Task: estimate the hybrid DFT (HSE06) result for NH4NO3 in #113.
Answer: theoretical E_gap 5.19 eV

Task: estimate the hybrid DFT (HSE06) result for ZnGeAsP in R3m.
Answer: theoretical E_gap 0.00 eV

Task: estimate the hybrid DFT (HSE06) result for C14H8Br2O2 in P21212.
Answer: theoretical E_gap 3.52 eV

Q: What does hybrid DFT (HSE06) give for Tl2Rh2US6 in #12?
A: The theoretical E_gap is 1.26 eV.

Q: What does DFT (r2SCAN) give for YNi4Zn2 in #139?
A: The theoretical E_gap is 0.00 eV.

Q: What does hybrid DFT (HSE06) give for KMgInCl6 in #163?
A: The theoretical E_gap is 5.40 eV.

Task: estimate the hybrid DFT (HSE06) result for LiReF6 in #148.
Answer: theoretical E_gap 1.90 eV

Task: estimate the hybrid DFT (HSE06) result for C10H4Ba2O9 in #15.
Answer: theoretical E_gap 3.75 eV